Computed values

AgIn2SbTe2 in I-4m2, No. 119 | r2SCAN+rVV10 | shear modulus G: 16 GPa | Young's modulus (Y): 43 GPa
SrPd2As2 in I4/mmm | GGA-PBEsol | shear modulus G: 38 GPa | Young's modulus (Y): 99 GPa
HfZr3 in P63/mmc | GGA-PBEsol | shear modulus G: 39 GPa | Young's modulus (Y): 105 GPa
BHf5Sn3 in P63/mcm, No. 193 | r²SCAN | shear modulus G: 84 GPa | Young's modulus (Y): 207 GPa
InLi4Zn3 in P-4m2, No. 115 | r²SCAN | shear modulus G: 32 GPa | Young's modulus (Y): 77 GPa
AlCuHg2Te4 in I-4, No. 82 | r²SCAN | shear modulus G: 19 GPa | Young's modulus (Y): 51 GPa
Sc5BS4 in I4/m | r²SCAN | shear modulus G: 74 GPa | Young's modulus (Y): 179 GPa
Nb2VB6 in P6/mmm | r2SCAN+rVV10 | shear modulus G: 227 GPa | Young's modulus (Y): 544 GPa
In2N3Ti5 in R-3m, No. 166 | r²SCAN | shear modulus G: 108 GPa | Young's modulus (Y): 266 GPa
CoTa2 in I4/mcm, No. 140 | r²SCAN | shear modulus G: 82 GPa | Young's modulus (Y): 221 GPa
molybdenum oxytrifluoride in P21/c, No. 14 | r²SCAN | shear modulus G: 19 GPa | Young's modulus (Y): 42 GPa
Sc5SbSe4 in Immm | r²SCAN | shear modulus G: 45 GPa | Young's modulus (Y): 114 GPa